Computed values

DFT (PBEsol) predicts that In3 Sc3 Se8 Zr1 (space group R-3m) has a formation energy per atom of -1.22 eV/atom.

DFT (PBEsol) predicts that Ba2 Mg1 P2 (space group Cmc21) has a formation energy per atom of -1.03 eV/atom.

SevenNet-0 (machine-learned potential) predicts that As2 Br1 I1 Sr4 (space group R-3m) has a formation energy per atom of -1.55 eV/atom.

MS-PBEl gives S1 Sc2 Se1 (space group R-3m) a formation energy per atom of -1.74 eV/atom.